Calculated properties

Rh(CH2CHCH2)2(ads) → Rh(CH2CHCH2)(CH2CHCH)(ads) + H(ads) on the Rh(111) surface by harmonic transition-state theory on optB88-vdW//rev-vdW-DF2 (remark: the same calculation in rev-vdW-DF2 missed its lab check on barriers) → log10(kf/s⁻¹) at 200 °C 8.8, log10(kf/s⁻¹) at 300 °C 9.4, log10(kf/s⁻¹) at 400 °C 9.9, log10 of the backward rate constant in site⁻¹ s⁻¹ at 300 °C and unit coverages 5.4
cubic Y2O3 [Ia-3], Pb on Y's site, on the 8a site with 6 O neighbours at a mean 2.28 Å by DD-RSH-CAM (remark: spin-orbit coupling matters here, and is left out; a charge may not be stable; the carriers may be the host's own; the host's gap may be too wide; this method missed its lab check) → transition level ε(-1/-2) measured from the VBM 6.39 eV, transition level ε(-1/-2) measured down from the CBM 0.69 eV, transition level ε(-2/-3) measured from the VBM 6.55 eV, transition level ε(-2/-3) measured down from the CBM 0.53 eV
α-quartz GeO2 [P3121], B on Ge's site, charge -1 by r²SCAN → Q_O (Bader, single atom at r = 3.9 Å from the defect centre) -1.26 e
CuAu-I Ga0.5Al0.5As, Mo on the Al site (Mo_Al), atomically ordered alloy, growth limit most favourable to defect formation, molybdenum and aluminum chemical potentials of -0.36 and -0.99 eV, respectively, measured from the elements by r²SCAN with HSE06 band edges (remark: not checked against measurements) → formation energy at the VBM for charge state +3 2.41 eV, formation energy at the VBM for charge state +2 1.79 eV, formation energy at the VBM for charge state +1 1.43 eV, formation energy at the VBM for charge state 0 2.46 eV, formation energy at the VBM for charge state -1 4.02 eV, formation energy at the VBM for charge state -2 6.41 eV
a single Zr adatom on bare Si(100), with buckled dimers (p(2×2)) by PBEsol (remark: the same calculation in r2SCAN+rVV10 missed its lab check on metal adatoms) → adsorption energy relative to the free atom (negative = bound) -6.913 eV
C2H5(ads) → C2H4(ads) + H(ads) on the Ir(111) surface by optB88-vdW//rev-vdW-DF2 (remark: not checked against measurements) → reaction energy at infinite separation of the adsorbed species -0.25 eV
bare Mo(110) versus amorphous SiO2 with 4.1 F per nm², initial uptake of MoCl5 after the inhibitor (dimethylamino)trimethylsilane (100 Pa; a layer with a one-molecule gap in each cell wherever it stays), precursor pressure of 10 Pa by transition-state theory on optB88-vdW//r²SCAN+rVV10 (no better than guessing on published processes) (remark: r2SCAN+rVV10 missed its lab check on sticking probabilities; first steps on ideal surfaces, not a film's selectivity; one patch of a glass that a learned potential made; the limits are for a further step that takes 1 s or no time; the slab has a lower form; this approach missed its lab check on selectivity; uptake on Mo(110) may be too high; uptake on fluorinated SiO2 is rough) → lower limit of log10 of the uptake rate on Mo(110) over that on fluorinated SiO2 (250 °C) 9.8, lower limit of log10 of the uptake rate on Mo(110) over that on fluorinated SiO2 (400 °C) 8.8, lower limit of log10 of the uptake rate on Mo(110) over that on fluorinated SiO2 (550 °C) 8.0, upper limit of log10 of the uptake rate on Mo(110) over that on fluorinated SiO2 (250 °C) 13.0, upper limit of log10 of the uptake rate on Mo(110) over that on fluorinated SiO2 (400 °C) 14.1, upper limit of log10 of the uptake rate on Mo(110) over that on fluorinated SiO2 (550 °C) 14.9
amorphous indium-zinc oxide (2:1 In:Zn), O atom (bonded to 1 In and 3 Zn; 2.93 Å from the defect) at an O vacancy holding two H (charge 0; as two H on metals; the missing O was bonded to 2 In and 2 Zn; nearest metals In at 2.1 Å, Zn at 2.2 Å, Zn at 2.3 Å, In at 2.3 Å and Zn at 3.3 Å) by r²SCAN (remark: not checked against measurements; a learned potential made the glass; with the core hole its sign may differ) → O 1s XPS binding energy shift (initial-state approximation) referenced to the mean of all O sites in the defect-free film 0.08 eV, initial-state O 1s core-level binding energy shift relative to the same atom in the defect-free structure -0.09 eV
self-trapped holes (a peroxide at charge +2) in amorphous In-Ga-Zn oxide (In:Ga:Zn = 1:1:4), on atoms within a few Å of an O site at the top of the valence band, originally bonded to Zn at 1.93 Å, Zn at 1.98 Å, Zn at 2.00 Å, Zn at 2.04 Å, Fermi level at the conduction band minimum, against the perfect film by HISS (remark: a learned potential made the glass; not checked against measurements, and a related check on crystals missed; a single hole may be bound too weakly; one site in one model; a lower form of another sort isn't counted) → E^f (q = +1) 2.64 eV
TiSi2 [Fddd], one N atom captured by the Si monovacancy, N coordination: 1 Si + 3 Ti, incl. E_f(V_Si) vs. elemental Si, N source: NH3, H2 released by r²SCAN (remark: not checked against measurements) → E_sol (no ZPE) 2.89 eV, E_sol (with ZPE) 2.46 eV
bare RuAl(110), N atom (bonded to 2 C and Si) of intact adsorbed SiH(NMe2)3, coverage 1.00 per nm² by r²SCAN on r²SCAN+rVV10 geometries (remark: at best metastable, as a reacted form is lower) → Bader charge on N in the ground state -1.55 e
amorphous InGaZnO4, O atom (bonded to 1 In, 1 Ga and 1 Zn at 1.80 to 2.10 Å), defect-free, quenched sample 8 by HSE06 on r²SCAN geometries (remark: such values missed their lab check; a learned potential made the glass) → ¹⁷O C_Q 5.70 MHz
perovskite SrHfO3 with 1 Ga for Hf and 1 Ta for Hf in 8 formula units, lowest arrangement found, stress-free, space group P-1, pseudocubic axes a ≤ b ≤ c, single domain at 0 K and fixed strain by LDA (remark: not checked against measurements) → effective k value along c over ±1 MV/cm 32.5, P_ind along c (E = 1 MV/cm) 2.78 μC/cm2, energy-storage density W at E = 1 MV/cm (E ∥ c) 1.39 J/cm³
a-In–Ga–Zn–O with cation ratio In:Ga:Zn = 2:2:1, Ga atom (bonded to 4 O at 1.83 to 1.92 Å), defect-free, melt-quenched sample 8 by LAK on r²SCAN geometries (remark: such values missed their lab check; a learned potential made the glass) → C_Q(⁷¹Ga) -14.6 MHz
first transition state in the aqueous cleavage of the Si-P bond of SiH2(OH)-PH2 (a cluster model of phosphorus-doped silicon) by water, 3 further explicit waters, in pure water, associative path; at this point: Si-O forms and 3 H transfers by ωB97M-V/SMD//B3LYP-D4 → Wiberg bond index of the Si–P bond to the leaving group 0.86, intrinsic atomic orbital (IAO) charge on the Si center 1.06 e, IAO charge q(P) of the leaving atom -0.23 e, forming-bond Si–O Wiberg index 0.49
Si–Si oxidation reaction between the HO2⁻ anion and the Si(SiH3)2(OH)–SiH3 molecular cluster model of silicon in water, stepwise oxidation mechanism, 2 additional explicit waters, etchant concentration 1 mol/L by DLPNO-CCSD(T)/CBS//B3LYP-D4 plus ωB97M-V/SMD solvation (remark: this method missed its lab check) → reactant-complex free energy at 25 °C, referenced to the free reactants -5.2 kJ mol⁻¹, first transition-state free energy referenced to the reactants at infinite separation (silicon–oxygen bond formation, 25 °C) 22.7 kJ mol⁻¹, ΔGIM relative to the sum of the isolated reactants (adduct intermediate, T = 25 °C) 13.5 kJ mol⁻¹, ΔG‡ of TS2 for Si–O formation with Si–Si cleavage, O–O cleavage and H transfer at 25 °C, measured from the separated reactants 13.1 kJ mol⁻¹, product-complex free energy at 25 °C, referenced to the free reactants -542.3 kJ mol⁻¹
gaseous ZrHCl, name: chlorohydridozirconium by CCSD(T)//ωB97X-D3(BJ) (remark: not checked against measurements) → VIE 7.27 eV, ionization energy (adiabatic) 7.02 eV, adiabatic electron affinity Eea 1.22 eV, negative-ion vertical detachment energy 1.30 eV
free-standing HfO2 slab (parent phase: monoclinic P21/c, orientation: (010), cation layers: 6), after adsorption of 2 H2O per 26 Å² on each of the two surfaces by one-shot HSE06 on r²SCAN+rVV10 orbitals and geometries (remark: not checked against measurements) → energy measured from the monoclinic (P21/c) bulk and a reservoir of free H2O at 0 K -29.6 meV per cation
single Ti atom on free-standing pristine h-BN monolayer, adsorption site, 72-atom periodic sheet by r²SCAN+rVV10 → HOMO energy relative to the vacuum level on the atom's side -3.23 eV, absolute LUMO level on the vacuum scale, atom side -1.79 eV
amorphous In2O3, In atom (bonded to 6 O; 3.44 Å from the defect) at interstitial H (charge -1; as H on metal; nearest metals In at 1.9 Å, In at 1.9 Å, In at 2.7 Å, In at 2.7 Å and In at 3.4 Å) by HSE06 on r²SCAN geometries (remark: such values missed their lab check, which had only other elements; a learned potential made the glass; usually not the lowest form at this charge; includes a lasting rearrangement of the glass) → ¹¹⁵In quadrupolar coupling constant C_Q -151 MHz
the reaction SiF2* → SiF* + F* on Si-terminated NiSi2(111) by harmonic transition-state theory on RPBE//rev-vdW-DF2 → log10(kf/s⁻¹) at 200 °C 5.1, log10(kf/s⁻¹) at 300 °C 6.4, log10(kf/s⁻¹) at 400 °C 7.3, log10 of the backward rate constant in site⁻¹ s⁻¹ at 300 °C and unit coverages 5.9, log10 of the reactive sticking probability at 300 °C -1.6
MoBr4* + H* → MoBr3* + HBr* on Si-terminated Mo3Si(110) by optB88-vdW//rev-vdW-DF2 (remark: the same calculation in rev-vdW-DF2 missed its lab check; probably too high; only an estimate, as no saddle converged) → barrier height from the separately adsorbed reactants 1.16 eV
amorphous SiOCN with 11 at.% H (Si40O40N18C10H14 model), reaction Si-N + NH3 → Si-NH2 + H-N of one molecule with one Si-N bond, at one 1.8 Å bond picked for a low transition state, with the attacked Si bonded to 1 O, 2 N and 1 C, and the leaving N to 3 Si at angles of 111° and 131° to the bond, in the product by r²SCAN+rVV10 (remark: the glass is a bond-switching model) → Si(attacked)–N(leaving) distance 2.96 Å, d(Si–N) between the attacked atom and the N from the molecule 1.71 Å, interatomic distance between the reacting molecule's N and the migrating H 2.46 Å, distance d(N–H) between the leaving and transferred atoms 1.02 Å
Cp_ad → CHCHCHCHCH_ad reaction on the (110) face of Mo by rev-vdW-DF2 (remark: not checked against measurements) → reaction energy at infinite separation of the adsorbed species -0.53 eV
alpha-quartz SiO2, vacancy-H pair (v_Si–H_i), charge 0, spin 1/2, about C1 symmetry, nucleus: O with 1 O at 1.33 Å, part of the defect and with the most spin by r²SCAN on HSE06 geometries → CQ(¹⁷O) 20.1 MHz, net spin within the atom's Voronoi cell 0.710 electrons
F-substituted anatase TiO2 with 4 F on the O sublattice and 1 vacancy on the Ti sublattice per 16 f.u., lowest-energy configuration found, zero stress, space group C2 by DD-PBE0 on r²SCAN+rVV10 geometries (remark: not checked against measurements) → calculated energy gap 3.68 eV
dissociation of SiH2F2* into SiH2F* and F* on Si-terminated hexagonal MoSi2(10-11) by harmonic transition-state theory on r²SCAN+rVV10//rev-vdW-DF2 (remark: the same calculation in rev-vdW-DF2 missed its lab check on barriers; the surface itself rearranges; a pose with a barely broken bond is lower) → log10 of the backward rate constant in site⁻¹ s⁻¹ at 300 °C and unit coverages 2.0
Al(CH3)F2 adsorbate on Ru(0001) by rev-vdW-DF2 (remark: this method missed its lab check on binding energies; some starts fell apart, so it may be short-lived) → harmonic free energy of adsorption at 10 Pa and 200 °C -0.12 eV, harmonic free energy of adsorption at 10 Pa and 300 °C 0.14 eV, harmonic free energy of adsorption at 10 Pa and 400 °C 0.40 eV
zinc-blende InP, In self-interstitial (In_i), charge +1, atom: In with 4 P at 2.69 to 2.70 Å and 6 In at 3.09 to 3.10 Å, part of the defect by PBEsol ΔSCF on r²SCAN geometries (remark: such values missed their lab check, which had only other elements; one k-point can split like atoms by about 0.3 eV) → In 3d core-level shift (CLS) referenced to the ideal bulk crystal -0.06 eV
gas-phase reaction Al(EtCp) → Al(CH3) + cyclo[C(CH2)CHCHCHCH] by ωB97M(2)//PBE0-D3(BJ) (remark: the same calculation in ωB97M-V missed its lab check on main-group barriers) → enthalpy of activation at 298 K for a single step 277.3 kJ mol⁻¹
hexagonal SiC (4H, P6₃mc) with 1.3×10²¹ Bi atoms/cm³ occupying 2.78% of the C positions, periodically repeated neutral dopants, h site coordinated by 4 Si, r2SCAN lattice constants of the pristine host, site symmetry 3m, no SOC by HSE06 on r²SCAN geometries (remark: not checked against measurements; another form is close in energy, and other methods may prefer it; dopant states pin the Fermi level, so the carrier count is an estimate; the valence band edge is ill-defined) → calculated mean energy of the majority-spin Bi p level in the gap (above the valence band edge) 0.050 eV, calculated bottom of the majority-spin Bi p level in the gap (above the valence band edge) -0.060 eV, calculated top of the majority-spin Bi p level in the gap (above the valence band edge) 0.090 eV, occupancy f of the majority-spin gap level with Bi p character 100 %, share on Bi of the majority-spin Bi p level in the gap 27 %
amorphous TiO2 with 4.1 OH per nm², reaction O-H* + Hf(NMe2)4 → O-Hf(NMe2)3* + HNMe2 (Hf(NMe2)4 = tetrakis(dimethylamido)hafnium) at a full inhibitor layer of acetylacetone (enol) (bound by Hacac + OH* → C5H7O2* + H2O; 2.0 per nm²), 1.46 nm² cell, gas at 10 Pa by transition-state theory on rev-vdW-DF2//r²SCAN+rVV10 (remark: not checked against measurements; one patch of a glass that a learned potential made; with estimated vibrations) → lg(r_net / s⁻¹) per site, competing pathways excluded, T = 150 °C -5.4, lg(r_net / s⁻¹) per site, competing pathways excluded, T = 250 °C -5.7, lg(r_net / s⁻¹) per site, competing pathways excluded, T = 350 °C -5.9